Calculations on HF<sub>2</sub>⁻-mediated Ti–O bond cleavage in the Ti(OH)<sub>3</sub>-OSi(OH)<sub>3</sub> cluster model of titanium silicate in aqueous solution (3 additional explicit H₂O, etchant at 1 mol L⁻¹, path starting with binding of the new group at the metal center) with ωB97M-V/SMD//B3LYP-D4 (remark: this method missed its lab check; includes the metal's uptake of water; the metal may hold too few waters; forms with a further bridge, which can be much lower, were left out) yield a Gibbs free energy of the reactant complex relative to the separated reactants at 25 °C of -11.5 kJ/mol, a free-energy difference at 25 °C (first intermediate, with the bond intact and a non-water entering group attached to the metal, minus separated reactants) of -36.6 kJ/mol, a Gibbs energy of the Ti–F bond-forming transition state (TS2) at 25 °C measured from the reactants at infinite separation of -23.2 kJ/mol and a Gibbs energy ΔG of transition state 3 (hydrogen transfer step) with respect to infinitely separated reactants at 25 °C of -29.9 kJ/mol. With ωB97M-V/SMD//B3LYP-D4, we obtain for the aqueous reaction Si(NHSiH<sub>3</sub>)(NH<sub>2</sub>)<sub>2</sub>-NH<sub>2</sub> + H<sub>2</sub>PO<sub>4</sub>⁻ (Si–N scission, SiN_x cluster model) (plus 3 explicit H2O, etchant conc. 1 M, proceeding associatively) (remark: this method missed its lab check) a Gibbs free energy of the reactant complex relative to the separated reactants at 25 °C of 13.7 kJ/mol, an activation free energy from the separated reactants to the first transition state (Si–O bond formation) at 25 °C of 29.0 kJ/mol, a ΔG of the adduct intermediate with respect to the separate reactants at 25 °C of -20.9 kJ/mol, a ΔG‡(TS2) with respect to the separated reactants for Si–N bond scission at 25 °C of -14.6 kJ/mol and a free energy of the product complex with respect to the isolated reactants at 25 °C of -53.9 kJ/mol. Calculations on HF-mediated Si–O bond scission in the SiO<sub>2</sub> model cluster SiF<sub>3</sub>-OSiH<sub>3</sub> in water (plus 2 explicit H2O, etchant conc. 1 M, proceeding associatively) with r2SCAN-D4/SMD//B3LYP-D4 (remark: this method missed its lab check) yield a Gibbs free energy of the reactant complex relative to the separated reactants at 25 °C of 19.1 kJ/mol, a relative Gibbs energy of TS1 (Si-F bond forming and H transfer, 25 °C, separated reactants taken as zero) of 21.6 kJ/mol, a ΔG of the first intermediate (adduct) vs. separated reactants at 25 °C of 3.8 kJ/mol, a G<sub>rel</sub> of the second TS (H transfer and Si–O bond formation, 25 °C, zero at the isolated reactants) of 37.2 kJ/mol, a Gibbs free energy of the second intermediate (adduct) relative to the separated reactants at 25 °C of 3.3 kJ/mol and a TS3 free energy vs. free reactants (Si-O bond rupture, 25 °C) of 27.5 kJ/mol. With PBE0-D3(BJ)/SMD//B3LYP-D4, we obtain for the aqueous cleavage of the Si-N bond of Si(OSiH3)(NH2)2-NHSiH3 (a cluster model of silicon oxynitride) by HO2⁻ (keeping its O-O bond) (3 further explicit waters, etchant at 1 mol/L, associative path) (remark: this method missed its lab check) a Gibbs free energy of the reactant complex relative to the separated reactants at 25 °C of 8.5 kJ/mol, an activation free energy from the separated reactants to the first transition state (Si–O bond formation) at 25 °C of 36.6 kJ/mol, a ΔG of the first intermediate (adduct) vs. separated reactants at 25 °C of 11.9 kJ/mol, a Gibbs free energy of the second intermediate (adduct) relative to the separated reactants at 25 °C of 40.6 kJ/mol, a TS3 free energy vs. free reactants (Si-N bond rupture, 25 °C) of 45.5 kJ/mol and a free energy of the product complex with respect to the isolated reactants at 25 °C of -1.5 kJ/mol. With ωB97M-V/C-PCM//B3LYP-D4, we obtain for the aqueous cleavage of the Si-O bond of Si(OH)F2-OSiH3 (a cluster model of SiO2) by HF (4 further explicit waters, etchant at 1 mol/L, associative path) (remark: this method missed its lab check) a Gibbs free energy of the reactant complex relative to the separated reactants at 25 °C of 25.4 kJ/mol, a relative Gibbs energy of TS1 (Si-F bond forming and H transfer, 25 °C, separated reactants taken as zero) of 48.7 kJ/mol, a ΔG of the adduct intermediate with respect to the separate reactants at 25 °C of 15.6 kJ/mol, a G(TS2) − G(separated reactants) for Si–O bond breaking with H transfer at 25 °C of 35.5 kJ/mol and a free energy of the product complex with respect to the isolated reactants at 25 °C of 29.7 kJ/mol. With r2SCAN-D4/SMD//B3LYP-D4, we obtain for the aqueous cleavage of the Si-Ge bond of SiH2(GeH3)-GeH3 (a cluster model of SiGe) by OH⁻ (6 further explicit waters, etchant at 1 mol/L, associative path) (remark: this method missed its lab check) a Gibbs free energy of the reactant complex relative to the separated reactants at 25 °C of 29.4 kJ/mol, an activation free energy from the separated reactants to the first transition state (Si–O bond formation) at 25 °C of 54.6 kJ/mol, a ΔG of the first intermediate (adduct) vs. separated reactants at 25 °C of 28.1 kJ/mol, a ΔG‡(TS2) with respect to the separated reactants for Si–Ge bond scission at 25 °C of 54.2 kJ/mol, a G<sub>rel</sub> of intermediate 2 after bond scission and attachment of a new group to the center (25 °C, reference: separated reactants) of 18.9 kJ/mol and a Gibbs energy ΔG of transition state 3 (hydrogen transfer step) with respect to infinitely separated reactants at 25 °C of 16.4 kJ/mol. With ωB97M-V/C-PCM//B3LYP-D4, we obtain for the aqueous cleavage of the Ta-O bond of TaO(OH)2-OTaO(OH)2 (a cluster model of Ta2O5) by HF (4 further explicit waters, etchant at 1 mol/L, a path on which the metal first binds the new group) (remark: this method missed its lab check; includes the metal's uptake of water; the metal may hold too few waters; forms with a further bridge, which can be much lower, were left out) a Gibbs free energy of the reactant complex relative to the separated reactants at 25 °C of -142.4 kJ/mol, a relative Gibbs energy of TS1 (Ta-F bond forming and H transfer, 25 °C, separated reactants taken as zero) of -119.6 kJ/mol, a free-energy difference at 25 °C (first intermediate, with the bond intact and a non-water entering group attached to the metal, minus separated reactants) of -189.7 kJ/mol, a G<sub>rel</sub> of the 2nd TS (2 H transfers, T = 25 °C, zero at isolated reactants) of -111.4 kJ/mol, a free energy of intermediate 2, with the bond unbroken and a new non-aqua ligand on the metal centre, relative to the isolated reactants at 25 °C of -157.6 kJ/mol and a free energy of the product complex with respect to the isolated reactants at 25 °C of -153.6 kJ/mol. With r2SCAN-D4/SMD//B3LYP-D4, we obtain for the aqueous WO<sub>2</sub>(OH)-OWO<sub>2</sub>OH + F⁻ reaction (W–O cleavage, WO<sub>3</sub> cluster model) (2 additional explicit H₂O, etchant at 1 mol L⁻¹, path starting with binding of the new group at the metal center) (remark: this method missed its lab check; includes the metal's uptake of water; the metal may hold too few waters; forms with a further bridge, which can be much lower, were left out) a Gibbs free energy of the reactant complex relative to the separated reactants at 25 °C of -70.7 kJ/mol, an activation free energy from the separated reactants to the first transition state (W–F bond formation) at 25 °C of -58.2 kJ/mol, a Gibbs energy with respect to the infinitely separated reactants of the intermediate with the bond intact and a new group other than water coordinated to the metal at 25 °C of -94.4 kJ/mol, a G(TS2) − G(separated reactants) for W–O bond breaking with H transfer at 25 °C of -65.5 kJ/mol and a free energy of the product complex with respect to the isolated reactants at 25 °C of -77.3 kJ/mol. Calculations on Si–Si bond rupture in aqueous medium with F⁻ as the etching species (silicon represented by the cluster Si(SiH<sub>3</sub>)(OH)<sub>2</sub>–SiH<sub>3</sub>) (plus 6 explicit H2O, etchant conc. 1 M, proceeding associatively) with r2SCAN-D4/SMD//B3LYP-D4 (remark: this method missed its lab check) yield a Gibbs free energy of the reactant complex relative to the separated reactants at 25 °C of -4.8 kJ/mol, an activation free energy from the separated reactants to the first transition state (Si–F bond formation) at 25 °C of 30.9 kJ/mol, a ΔG of the first intermediate (adduct) vs. separated reactants at 25 °C of 14.9 kJ/mol, a ΔG(separated reactants → TS2) for Si–Si bond cleavage at 25 °C of 36.9 kJ/mol, a G<sub>rel</sub> of intermediate 2 after bond scission and attachment of a new group to the center (25 °C, reference: separated reactants) of 13.7 kJ/mol and a Gibbs energy ΔG of transition state 3 (hydrogen transfer step) with respect to infinitely separated reactants at 25 °C of 8.6 kJ/mol. With LC-ωPBE-D3(BJ)/SMD//B3LYP-D4, we obtain for the aqueous Zr(OH)<sub>3</sub>-OZr(OH)<sub>3</sub> + F⁻ reaction (Zr–O cleavage, ZrO<sub>2</sub> cluster model) (6 additional explicit H₂O, etchant at 1 mol L⁻¹, path starting with binding of the new group at the metal center) (remark: this method missed its lab check; includes the metal's uptake of water; the metal may hold too few waters; forms with a further bridge, which can be much lower, were left out) a Gibbs free energy of the reactant complex relative to the separated reactants at 25 °C of -87.5 kJ/mol, an activation free energy from the separated reactants to the first transition state (Zr–F bond formation) at 25 °C of -51.2 kJ/mol, a Gibbs energy with respect to the infinitely separated reactants of the intermediate with the bond intact and a new group other than water coordinated to the metal at 25 °C of -124.6 kJ/mol, a ΔG‡(TS2) with respect to the separated reactants for Zr–O bond scission at 25 °C of -69.8 kJ/mol and a free energy of the product complex with respect to the isolated reactants at 25 °C of -105.6 kJ/mol. Calculations on HF-induced Si-H bond rupture in the SiH<sub>2</sub>(GeH<sub>3</sub>)-H cluster of SiGe, with H<sub>3</sub>O⁺, in water (reactants plus 3 explicit H2O, preformed etchant complex conc. 1 M, direct non-adduct route) with DLPNO-CCSD(T)/CBS//B3LYP-D4 plus ωB97M-V/SMD solvation (remark: this method missed its lab check) yield a Gibbs free energy of the reactant complex relative to the separated reactants at 25 °C of 33.4 kJ/mol, a ΔG<sub>TS</sub> relative to the free reactants at 25 °C (Si–F formed, Si–H broken, 3 H transferred) of 108.0 kJ/mol and a free energy of the product complex with respect to the isolated reactants at 25 °C of -47.9 kJ/mol. Calculations on HF<sub>2</sub>⁻-mediated Si–O bond scission in aqueous SiF<sub>3</sub>-OTi(OH)<sub>3</sub> (a molecular model of titanium silicate) (plus 3 explicit H2O, etchant conc. 1 M, proceeding associatively) with PBE0-D3(BJ)/SMD//B3LYP-D4 (remark: this method missed its lab check; includes the metal's uptake of water; the metal may hold too few waters; forms with a further bridge, which can be much lower, were left out) yield a Gibbs free energy of the reactant complex relative to the separated reactants at 25 °C of 11.6 kJ/mol, a relative Gibbs energy of TS1 (Si-F bond forming and H transfer, 25 °C, separated reactants taken as zero) of 33.6 kJ/mol, a ΔG of the first intermediate (adduct) vs. separated reactants at 25 °C of -14.8 kJ/mol, a Gibbs energy of the Si–F bond-forming transition state (TS2) at 25 °C measured from the reactants at infinite separation of 18.2 kJ/mol, a Gibbs free energy of the second intermediate (adduct) relative to the separated reactants at 25 °C of -32.4 kJ/mol and a TS3 Gibbs energy vs. free reactants (3 H transfers, 25 °C) of 15.2 kJ/mol. Calculations on the Si–Ge bond-breaking reaction in the etching of SiGe by aqueous HF<sub>2</sub>⁻ with NH<sub>4</sub>⁺, modeled by the Si(GeH<sub>3</sub>)<sub>3</sub>-GeH<sub>3</sub> cluster (reactants plus 3 explicit H2O, preformed etchant complex conc. 1 M, direct non-adduct route) with PBE0-D3(BJ)/SMD//B3LYP-D4 (remark: this method missed its lab check) yield a Gibbs free energy of the reactant complex relative to the separated reactants at 25 °C of 24.2 kJ/mol, a Gibbs free energy ΔG of transition state 1 (where Si–F forms, Si–Ge breaks and H is transferred) relative to the reactants at infinite separation at 25 °C of 120.7 kJ/mol, a Gibbs energy with respect to the infinitely separated reactants of the intermediate with the bond cleaved and a new group attached to the centre at 25 °C of 106.2 kJ/mol, a ΔG(separated reactants → TS2) at 25 °C (H transfer) of 111.5 kJ/mol and a free energy of the product complex with respect to the isolated reactants at 25 °C of 22.9 kJ/mol. With PBE0-D3(BJ)/SMD//B3LYP-D4, we obtain for the aqueous cleavage of the Si-Si bond of SiF3-SiH2BH3⁻ (a cluster model of boron-doped silicon) by water (associative pathway in pure water, 3 extra explicit H2O) (remark: this method missed its lab check) a Gibbs free energy of the reactant complex relative to the separated reactants at 25 °C of 21.7 kJ/mol, a first transition-state Gibbs energy referenced to infinitely separated reactants (silicon–oxygen bond formation and 2 hydrogen transfers, 25 °C) of 57.7 kJ/mol, a ΔG of the adduct intermediate with respect to the separate reactants at 25 °C of 40.2 kJ/mol, a ΔG(TS2) vs. separated reactants (Si-Si breaks, H transfer, 25 °C) of 136.2 kJ/mol and a free energy of the product complex with respect to the isolated reactants at 25 °C of -62.5 kJ/mol. Calculations on the Si(OH)<sub>3</sub>-Si(SiH<sub>3</sub>)<sub>3</sub> + HO<sub>2</sub>⁻ reaction in water (Si–Si bond oxidation, silicon cluster model) (explicit solvation by 3 extra waters, 1 molar etchant, oxidation in more than one elementary step) with PBE0-D3(BJ)/SMD//B3LYP-D4 (remark: this method missed its lab check) yield a Gibbs free energy of the reactant complex relative to the separated reactants at 25 °C of -27.3 kJ/mol, a relative Gibbs energy of TS1 (Si-O bond forming and H transfer, 25 °C, separated reactants taken as zero) of 22.3 kJ/mol, a ΔG of the adduct intermediate with respect to the separate reactants at 25 °C of 2.7 kJ/mol, a ΔG(TS2) vs. separated reactants (Si–O formation, Si–Si and O–O scission, H transfer, 25 °C) of 6.3 kJ/mol and a free energy of the product complex with respect to the isolated reactants at 25 °C of -502.3 kJ/mol. With LC-ωPBE-D3(BJ)/SMD//B3LYP-D4, we obtain for NH<sub>3</sub>-assisted H2O cleavage in water of the Si-O bond of the SiGe-oxide cluster model Si(OH)<sub>3</sub>-OGe(OH)<sub>3</sub> (plus 3 explicit H2O, etchant conc. 1 M, proceeding associatively) (remark: this method missed its lab check) a Gibbs free energy of the reactant complex relative to the separated reactants at 25 °C of -2.7 kJ/mol, a relative Gibbs energy of TS1 (Si-O bond forming and H transfer, 25 °C, separated reactants taken as zero) of 52.2 kJ/mol, a ΔG of the adduct intermediate with respect to the separate reactants at 25 °C of 28.2 kJ/mol, a ΔG‡(TS2) with respect to the separated reactants for Si–O bond scission at 25 °C of 55.6 kJ/mol and a free energy of the product complex with respect to the isolated reactants at 25 °C of 16.5 kJ/mol. With r2SCAN-D4/SMD//B3LYP-D4, we obtain for the Si(NH<sub>2</sub>)<sub>2</sub>F-NHSiH<sub>3</sub> + H<sub>3</sub>PO<sub>4</sub> reaction in water (Si–N bond breaking, silicon nitride cluster model) (plus 6 explicit H2O, etchant conc. 1 M, proceeding associatively) (remark: this method missed its lab check) a Gibbs free energy of the reactant complex relative to the separated reactants at 25 °C of 7.3 kJ/mol, an activation free energy from the separated reactants to the first transition state (Si–O bond formation) at 25 °C of 14.2 kJ/mol, a ΔG of the first intermediate (adduct) vs. separated reactants at 25 °C of -38.9 kJ/mol, a ΔG(separated reactants → TS2) at 25 °C (H transfer) of -37.6 kJ/mol, a Gibbs free energy of the second intermediate (adduct) relative to the separated reactants at 25 °C of -60.6 kJ/mol and a ΔG‡ for Si-O bond formation via TS3 measured from the separated reactants at 25 °C of -27.1 kJ/mol. Calculations on the reaction in which HF<sub>2</sub>⁻ cleaves the B–O bond of the borosilicate glass model fragment B(OH)<sub>2</sub>-OSi(OH)<sub>3</sub> in an aqueous medium (plus 6 explicit H2O, etchant conc. 1 M, proceeding associatively) with PBE0-D3(BJ)/SMD//B3LYP-D4 (remark: this method missed its lab check) yield a Gibbs free energy of the reactant complex relative to the separated reactants at 25 °C of -2.3 kJ/mol, an activation free energy from the separated reactants to the first transition state (B–F bond formation) at 25 °C of 32.6 kJ/mol, a ΔG of the first intermediate (adduct) vs. separated reactants at 25 °C of 2.0 kJ/mol, a Gibbs free energy of the second intermediate (adduct) relative to the separated reactants at 25 °C of 18.9 kJ/mol, a TS3 free energy vs. free reactants (B-O bond rupture, 25 °C) of 30.7 kJ/mol and a free energy of the product complex with respect to the isolated reactants at 25 °C of 8.6 kJ/mol. Calculations on F⁻-mediated scission of the B–N bond in B(NH<sub>2</sub>)<sub>2</sub>–NHB(NH<sub>2</sub>)<sub>2</sub> in water (boron nitride cluster model) (plus 3 explicit H2O, etchant conc. 1 M, proceeding associatively) with ωB97M-V/SMD//B3LYP-D4 (remark: this method missed its lab check) yield a Gibbs free energy of the reactant complex relative to the separated reactants at 25 °C of 34.0 kJ/mol, an activation free energy from the separated reactants to the first transition state (B–F bond formation) at 25 °C of 100.2 kJ/mol, a ΔG of the first intermediate (adduct) vs. separated reactants at 25 °C of 82.5 kJ/mol, a ΔG(separated reactants → TS2) at 25 °C (H transfer) of 104.1 kJ/mol, a Gibbs free energy of the second intermediate (adduct) relative to the separated reactants at 25 °C of 101.6 kJ/mol and a TS3 free energy vs. free reactants (B-N bond rupture, 25 °C) of 120.1 kJ/mol. Calculations on the Si–O cleavage reaction Si(CH<sub>3</sub>)<sub>2</sub>(OH)–OSi(OH)<sub>3</sub> + HF<sub>2</sub>⁻ + NH<sub>4</sub>⁺ in water (cluster model of low-κ OSG) (1 M pre-complexed etchant, +3 explicit H2O, associative route) with ωB97M-V/C-PCM//B3LYP-D4 (remark: this method missed its lab check) yield a Gibbs free energy of the reactant complex relative to the separated reactants at 25 °C of 4.5 kJ/mol, an activation free energy from the separated reactants to the first transition state (Si–F bond formation) at 25 °C of 65.3 kJ/mol, a ΔG of the adduct intermediate with respect to the separate reactants at 25 °C of 55.1 kJ/mol, a G(TS2) − G(separated reactants) for Si–O bond breaking with H transfer at 25 °C of 71.0 kJ/mol and a free energy of the product complex with respect to the isolated reactants at 25 °C of 15.0 kJ/mol. With r2SCAN-D4/SMD//B3LYP-D4, we obtain for the Si–O cleavage reaction Si(CH<sub>3</sub>)<sub>2</sub>(OH)–OSiH<sub>3</sub> + HF<sub>2</sub>⁻ + NH<sub>4</sub>⁺ in water (cluster model of low-κ OSG) (1 M pre-complexed etchant, +3 explicit H2O, associative route) (remark: this method missed its lab check) a Gibbs free energy of the reactant complex relative to the separated reactants at 25 °C of 19.0 kJ/mol, an activation free energy from the separated reactants to the first transition state (Si–F bond formation) at 25 °C of 69.8 kJ/mol, a ΔG of the adduct intermediate with respect to the separate reactants at 25 °C of 59.6 kJ/mol and a free energy of the product complex with respect to the isolated reactants at 25 °C of 16.3 kJ/mol. With PBE0-D3(BJ)/SMD//B3LYP-D4, we obtain for the aqueous cleavage of the Sn-O bond of Sn(OH)3-OIn(OH)2(H2O) (a cluster model of an oxide of In, Ga, Zn or Sn, such as IGZO or ITO) by F⁻ (3 additional explicit H₂O, etchant at 1 mol L⁻¹, path starting with binding of the new group at the metal center) (remark: this method missed its lab check; includes the metal's uptake of water; the metal may hold too few waters; forms with a further bridge, which can be much lower, were left out) a Gibbs free energy of the reactant complex relative to the separated reactants at 25 °C of -67.7 kJ/mol, an activation free energy from the separated reactants to the first transition state (Sn–F bond formation) at 25 °C of -25.2 kJ/mol, a Gibbs energy with respect to the infinitely separated reactants of the intermediate with the bond intact and a new group other than water coordinated to the metal at 25 °C of -81.4 kJ/mol and a free energy of the product complex with respect to the isolated reactants at 25 °C of -60.5 kJ/mol. Calculations on the aqueous oxidation of the Ge-Si bond of Ge(OH)3-SiH3 (a cluster model of SiGe) by H2SO5 (3 further explicit waters, etchant at 1 mol/L, its parts already together, multistep oxidation) with PBE0-D3(BJ)/SMD//B3LYP-D4 (remark: this method missed its lab check) yield a Gibbs free energy of the reactant complex relative to the separated reactants at 25 °C of 2.3 kJ/mol, a Gibbs energy of the first transition state relative to the separated reactants (Si-O forms, Ge-Si breaks and 2 H transfers, 25 °C) of 66.1 kJ/mol, a ΔG of INT relative to isolated reactants at 25 °C (bond broken, vacated site empty) of -13.3 kJ/mol, a Gibbs energy of the second transition state relative to the separated reactants (Ge-O forms, O-O breaks and 2 H transfers, 25 °C) of 35.9 kJ/mol and a free energy of the product complex with respect to the isolated reactants at 25 °C of -425.8 kJ/mol. Calculations on the aqueous cleavage of the Si-O bond of Si(C(CH3)3)(CH3)2-OSiH3 (a cluster model of a silylated oxide or low-k film) by H3PO4 (adduct-free direct pathway, 1 M etchant, 3 added explicit waters) with r2SCAN-D4/SMD//B3LYP-D4 (remark: this method missed its lab check) yield a Gibbs free energy of the reactant complex relative to the separated reactants at 25 °C of 22.2 kJ/mol, a ΔG(separated reactants → TS, 25 °C) for concerted Si–O bond formation and cleavage with 3 H transfers of 132.3 kJ/mol and a free energy of the product complex with respect to the isolated reactants at 25 °C of 8.4 kJ/mol.